At the HISS level, an O vacancy with added 2 F near the interface of Al2O3 on GaN(0001) (0.8 Å into the amorphous Al2O3 from interface 1, the Ga face, (0001), of GaN against Al2O3) (remark: one site in one model; a lower structure may be missing; not checked against measurements) shows a binding energy (positive if bound) relative to 2 free F atoms (Fermi level at the VBM of GaN) of 5.84 eV and a binding energy (positive if bound) relative to 2 free F atoms (Fermi level at mid-gap of GaN) of 9.90 eV.

At the DFT-HSE06 level, V_O with 2 added F near the a-Al2O3/a-InGaZnO4 interface (5.1 Å deep in a-Al2O3, measured from interface 2) (remark: one site in one model; includes a wider rearrangement of the stack; a lower structure may be missing; not checked against measurements) shows an energy released on binding 2 free F atoms, for EF = E_VBM of amorphous InGaZnO4 of 2.81 eV, an energy released on binding 2 free F atoms, for EF at mid-gap of amorphous InGaZnO4 of 5.44 eV and a total binding energy with respect to 2 isolated F atoms (positive = stable), Fermi level at the a-InGaZnO4 conduction band edge of 8.06 eV.

At the DFT-HSE06 level, a regular Si-Si bond with added 2 F near the interface of Si4O5N2 on Si(001) (1.0 Å into the Si from interface 1) (remark: one site in one model; not checked against measurements) shows a total binding energy with respect to 2 isolated F atoms (positive = stable), with the charge state held at 0 of 9.11 eV, a binding energy (positive if bound) relative to 2 free F atoms (Fermi level at the VBM of Si) of 9.11 eV, a binding energy (positive if bound) relative to 2 free F atoms (Fermi level at mid-gap of Si) of 9.11 eV and a binding energy (positive if bound) relative to 2 free F atoms (Fermi level at the CBM of Si) of 9.11 eV.

According to HISS, model 2 of an O vacancy with added 2 F near the a-SiO2/a-InGaZnO4 interface (2.3 Å deep in a-InGaZnO4, measured from interface 1) (remark: one site in one model; the defect moves or rebonds away from this site; an unsure charge correction; a lower structure may be missing; not checked against measurements) has an energy released on binding 2 free F atoms, for EF = E_VBM of amorphous InGaZnO4 of 2.23 eV, an energy released on binding 2 free F atoms, for EF at mid-gap of amorphous InGaZnO4 of 5.78 eV and a total binding energy with respect to 2 isolated F atoms (positive = stable), Fermi level at the a-InGaZnO4 conduction band edge of 9.34 eV.

At the DFT-r2SCAN level, an O vacancy with added 2 F near the interface of amorphous HfO2 on amorphous InGa3Zn2O8 (0.7 Å into the amorphous InGa3Zn2O8 from interface 1) (remark: one site in one model; not checked against measurements) shows a total binding energy with respect to 2 isolated F atoms (positive = stable), with the charge state held at 0 of 9.47 eV.

At the DFT-r2SCAN level, V_O with 2 added F near the a-HfO2/a-In3GaZn2O8 interface (0.1 Å deep in a-HfO2, measured from interface 1) (remark: one site in one model; a lower structure may be missing; not checked against measurements) shows an energy released on binding 2 free F atoms, for EF = E_VBM of amorphous In3GaZn2O8 of 6.69 eV, an energy released on binding 2 free F atoms, for EF at mid-gap of amorphous In3GaZn2O8 of 7.87 eV and a total binding energy with respect to 2 isolated F atoms (positive = stable), Fermi level at the a-In3GaZn2O8 conduction band edge of 9.06 eV.

At the HISS level, an O vacancy with added 2 F near the interface of amorphous Al2O3 on β-Ga2O3(-201) (1.1 Å deep in a-Al2O3, measured from interface 1) (remark: one site in one model; not checked against measurements) shows a total binding energy with respect to 2 isolated F atoms (positive = stable), with the charge state held at 0 of 11.68 eV and a binding energy (positive if bound) relative to 2 free F atoms (Fermi level at the CBM of β-Ga2O3) of 11.68 eV.

At the DFT-HSE06 level, V_O with 2 added F near the a-HfO2/a-In2O3 interface (0.6 Å deep in a-In2O3, measured from interface 1) (remark: one site in one model; a lower structure may be missing; not checked against measurements) shows a total binding energy with respect to 2 isolated F atoms (positive = stable), with the charge state held at +2 of 6.18 eV, an energy released on binding 2 free F atoms, for EF = E_VBM of amorphous In2O3 of 6.18 eV, an energy released on binding 2 free F atoms, for EF at mid-gap of amorphous In2O3 of 6.39 eV and a total binding energy with respect to 2 isolated F atoms (positive = stable), Fermi level at the a-In2O3 conduction band edge of 8.43 eV.